r2SCAN run on Tl2AlCr2S6 (space group #12) finished: net magnetization = 0.27 T, spin polarisation P(EF) = 60 %
r2SCAN run on V4MoRu3 (space group Pmmm) finished: net magnetization = 0.15 T, spin polarisation P(EF) = 64 %
r²SCAN+rVV10 run on NaAg2PuBr6 (space group #148) finished: net magnetization = 0.20 T
r2SCAN run on Ni7Sn (space group #225) finished: net magnetization = 0.48 T, spin polarisation P(EF) = -69 %
r2SCAN run on Li3MnPdO6 (space group #5) finished: net magnetization = 0.22 T, spin polarisation P(EF) = 99 %
r²SCAN+U run on TlFeSbF6 (space group #1) finished: net magnetization = 0.30 T
r2SCAN run on MnPd15Zn4 (space group #123) finished: net magnetization = 0.21 T, spin polarisation P(EF) = -11 %
r2SCAN run on Rb2AgEuF6 (space group #2) finished: net magnetization = 0.37 T
r2SCAN run on CrFeAs (space group F-43m) finished: net magnetization = 0.26 T, spin polarisation P(EF) = 93 %
r2SCAN run on NaGdHgF6 (space group #143) finished: net magnetization = 0.72 T
r2SCAN run on CrRhAl2 (space group Fm-3m) finished: net magnetization = 0.69 T, spin polarisation P(EF) = 65 %
r2SCAN run on Ti2CrCo (space group #123) finished: net magnetization = 0.29 T, spin polarisation P(EF) = -39 %